We ran ωB97M-V//ωB97X-D3(BJ) on the gas-phase dissociative electron attachment e⁻ + Zn(EtCp)2 → Zn(EtCp)⁻ (as loosely held pieces) + EtCp (remark: not checked against measurements) and found that its thermodynamic energy threshold E_thr at 0 K is 0.73 eV.
When the gas-phase dissociative electron attachment e⁻ + ZnH(OiPr) → Zn(OiPr)⁻ + H is calculated with ωB97M-V//ωB97X-D3(BJ) (remark: not checked against measurements), the thermodynamic energy threshold E_thr at 0 K is 1.74 eV.
We ran r2SCAN-D4//ωB97X-D3(BJ) on the gas-phase dissociative ionization e⁻ + GeH3(OSiMe3) → GeH2(OSiMe3)⁺ + H + 2 e⁻ (remark: not checked against measurements) and found that its thermodynamic energy threshold E_thr at 0 K is 10.50 eV.
We ran r2SCAN-D4//ωB97X-D3(BJ) on the gas-phase dissociative ionization e⁻ + GeMe(OH)2 → GeMe(OH)⁺ + OH + 2 e⁻ (remark: not checked against measurements) and found that its thermodynamic energy threshold E_thr at 0 K is 11.14 eV.
When the loss of Cl⁻ from AlCl(OSiH3) on gas-phase electron attachment to leave neutral Al(OSiH3) is calculated with B2GP-PLYP-D3(BJ)//ωB97X-D3(BJ) (remark: not checked against measurements), the thermodynamic energy threshold E_thr at 0 K is -0.55 eV.
We ran r2SCAN-D4//ωB97X-D3(BJ) on the gas-phase ion-pair formation e⁻ + Co(SiH3)(CO)3 → Co(CO)3⁺ + SiH3⁻ + e⁻ (remark: not checked against measurements; the double hybrid and the other functionals disagree) and found that its thermodynamic energy threshold E_thr at 0 K is 8.85 eV.
We ran r2SCAN-D4//ωB97X-D3(BJ) on the gas-phase ion-pair formation e⁻ + Ti(NH2)(NMe2) → Ti(NMe2)⁺ + NH2⁻ + e⁻ (remark: not checked against measurements; a structure keeps a stray imaginary mode) and found that its thermodynamic energy threshold E_thr at 0 K is 9.34 eV.
When the gas-phase dissociative electron attachment e⁻ + CH3C≡CH → CH3CC⁻ + H (parent molecule: propyne) is calculated with PBE0-D3(BJ)//ωB97X-D3(BJ) (remark: not checked against measurements), the thermodynamic energy threshold E_thr at 0 K is 2.97 eV.
We ran ωB97M-V//ωB97X-D3(BJ) on the gas-phase dissociative electron attachment e⁻ + LaH → La + H⁻ (remark: not checked against measurements; includes a large, rough spin-orbit shift; spin-contaminated; an atom's spin-orbit lowering may be too small) and found that its thermodynamic energy threshold E_thr at 0 K is 1.93 eV.
When the gas-phase dissociative electron attachment e⁻ + Si(tBu)F3 → Si(tBu)F2⁻ + F is calculated with ωB97M-V//ωB97X-D3(BJ) (remark: not checked against measurements), the thermodynamic energy threshold E_thr at 0 K is 5.19 eV.
When formation of the CF3CCH2⁺ fragment ion via e⁻ + CF3CF=CH2 → CF3CCH2⁺ + F + 2e⁻ in the gas phase (parent molecule: 2,3,3,3-tetrafluoropropene) is calculated with PBE0-D3(BJ)//ωB97X-D3(BJ), the thermodynamic energy threshold E_thr at 0 K is 14.47 eV.
We ran B2GP-PLYP-D3(BJ)//ωB97X-D3(BJ) on the gas-phase dissociative electron attachment e⁻ + ZrCp(OH)3 → Zr(OH)3⁻ + Cp (remark: not checked against measurements) and found that its thermodynamic energy threshold E_thr at 0 K is 3.78 eV.
We ran B2GP-PLYP-D3(BJ)//ωB97X-D3(BJ) on the gas-phase dissociative electron attachment e⁻ + Ti(OMe)2 → Ti(OMe)⁻ + OCH3 (remark: not checked against measurements) and found that its thermodynamic energy threshold E_thr at 0 K is 4.42 eV.
When the gas-phase dissociative electron attachment e⁻ + AlCpCl2 → AlCl2⁻ + Cp is calculated with PBE0-D3(BJ)//ωB97X-D3(BJ) (remark: not checked against measurements), the thermodynamic energy threshold E_thr at 0 K is 1.14 eV.
When the dissociative (e,2e) reaction of gas-phase SiHF leading to neutral SiF and the H⁺ ion is calculated with B2GP-PLYP-D3(BJ)//ωB97X-D3(BJ) (remark: not checked against measurements), the thermodynamic energy threshold E_thr at 0 K is 16.63 eV.
When the gas-phase ion-pair formation e⁻ + FeBr(CO)3 → FeBr(CO)2⁻ + CO⁺ + e⁻ is calculated with PBE0-D3(BJ)//ωB97X-D3(BJ) (remark: not checked against measurements; the double hybrid and the other functionals disagree; a ground state's spin is unsure), the thermodynamic energy threshold E_thr at 0 K is 12.69 eV.
When the gas-phase dissociative ionization e⁻ + Ga(tBu)3 → Ga(tBu)2 + tBu⁺ + 2 e⁻ is calculated with ωB97M-V//ωB97X-D3(BJ) (remark: not checked against measurements), the thermodynamic energy threshold E_thr at 0 K is 9.18 eV.
We ran ωB97M-V//ωB97X-D3(BJ) on the gas-phase dissociative ionization e⁻ + TiCl2(OH) → TiCl(OH) + Cl⁺ + 2 e⁻ (remark: not checked against measurements) and found that its thermodynamic energy threshold E_thr at 0 K is 17.63 eV.
We ran r2SCAN-D4//ωB97X-D3(BJ) on the gas-phase ion-pair formation e⁻ + SeMe(NHMe) → SeMe⁻ + NHMe⁺ (rearranged) + e⁻ (remark: not checked against measurements) and found that its thermodynamic energy threshold E_thr at 0 K is 6.56 eV.
When the gas-phase dissociative ionization e⁻ + TiCp2Cl2 → TiCp2Cl + Cl⁺ + 2 e⁻ is calculated with PBE0-D3(BJ)//ωB97X-D3(BJ) (remark: not checked against measurements), the thermodynamic energy threshold E_thr at 0 K is 16.05 eV.
When the gas-phase dissociative ionization e⁻ + NI3 → NI2⁺ + I + 2 e⁻ is calculated with B2GP-PLYP-D3(BJ)//ωB97X-D3(BJ) (remark: not checked against measurements; a ground state's spin is unsure), the thermodynamic energy threshold E_thr at 0 K is 9.95 eV.
We ran PBE0-D3(BJ)//ωB97X-D3(BJ) on the dissociative (e,2e) reaction of gas-phase ZrH2Cl2 leading to neutral ZrHCl2 and the H⁺ ion (remark: not checked against measurements) and found that its thermodynamic energy threshold E_thr at 0 K is 16.51 eV.
When the gas-phase ion-pair formation e⁻ + NHiPr → (CH3)2CNH⁺ + H⁻ + e⁻ (parent molecule: isopropylaminyl radical) is calculated with CCSD(T)//ωB97X-D3(BJ) (remark: not checked against measurements), the thermodynamic energy threshold E_thr at 0 K is 9.39 eV.
We ran r2SCAN-D4//ωB97X-D3(BJ) on the loss of Cl⁻ from TaClBr2 on gas-phase electron attachment to leave neutral TaBr2 (remark: not checked against measurements; a ground state's spin is unsure) and found that its thermodynamic energy threshold E_thr at 0 K is 1.25 eV.
When the gas-phase electron-impact dissociative ionization e + GeOF → GeO⁺ + F + 2e is calculated with r2SCAN-D4//ωB97X-D3(BJ) (remark: not checked against measurements), the thermodynamic energy threshold E_thr at 0 K is 13.73 eV.
We ran r2SCAN-D4//ωB97X-D3(BJ) on the gas-phase dissociative ionization e⁻ + Mn(MeCp)(CO) → Mn(CO) + MeCp⁺ + 2 e⁻ (remark: not checked against measurements; a ground state's spin is unsure; a ligand is only loosely held, with no true bond) and found that its thermodynamic energy threshold E_thr at 0 K is 11.68 eV.
When the gas-phase dissociative electron attachment e⁻ + Si(nBu)Cl3 → SiCl3 + nBu⁻ is calculated with PBE0-D3(BJ)//ωB97X-D3(BJ) (remark: not checked against measurements), the thermodynamic energy threshold E_thr at 0 K is 3.91 eV.
We ran ωB97M-V//ωB97X-D3(BJ) on the gas-phase ion-pair dissociation e⁻ + YH2(OH) → YH(OH)⁺ + H⁻ + e⁻ (remark: not checked against measurements) and found that its thermodynamic energy threshold E_thr at 0 K is 8.14 eV.
When the gas-phase dissociative ionization e⁻ + SiCpMe2 → SiCpMe + CH3⁺ + 2 e⁻ is calculated with B2GP-PLYP-D3(BJ)//ωB97X-D3(BJ) (remark: not checked against measurements), the thermodynamic energy threshold E_thr at 0 K is 11.87 eV.
We ran PBE0-D3(BJ)//ωB97X-D3(BJ) on the gas-phase dissociative ionization e⁻ + Sn(nBu)Cl3 → Sn(nBu)Cl2 + Cl⁺ + 2 e⁻ (remark: not checked against measurements) and found that its thermodynamic energy threshold E_thr at 0 K is 16.70 eV.
We ran B2GP-PLYP-D3(BJ)//ωB97X-D3(BJ) on the gas-phase electron-impact dissociative ionization e + SiH2Br2 → SiH2Br⁺ + Br + 2e (remark: not checked against measurements) and found that its thermodynamic energy threshold E_thr at 0 K is 11.61 eV.
We ran PBE0-D3(BJ)//ωB97X-D3(BJ) on the gas-phase dissociative electron attachment e⁻ + Ge(CH2Ph)Cl3 → GeCl3⁻ + CH2Ph (remark: not checked against measurements) and found that its thermodynamic energy threshold E_thr at 0 K is -1.00 eV.